Formula; Space group; Case; Method; Remark; Result
In3Hf2Mg; #65; -; HSE06; -; N(E) within ~0.2 eV of E_F 0.294 states/eV per atom
Al3GaLa(100) slab; #107; 6.4-Å-thick slab; r²SCAN+rVV10+SOC; doubtful: it includes the strain energy of another functional's geometry; specific surface energy 1.12 J/m^2
AgCoY4; #15; -; PBEsol; -; "G_Hill 18.66 GPa; E_Hill 50.41 GPa; Poisson's ratio (Hill) 0.351; longitudinal wave speed c_L in a polycrystal 3.717 km s⁻¹; shear sound speed (polycrystalline) 1.780 km s⁻¹; Θ_D (elastic) 205.0 K"
Sn2Ga3AgCa3; #189; -; PBEsol; -; "N(E) within ~0.2 eV of E_F 0.252 states/eV per atom; G_Hill 34.45 GPa; E_Hill 85.13 GPa; C11 91.27 GPa; C12 36.32 GPa; C13 30.23 GPa"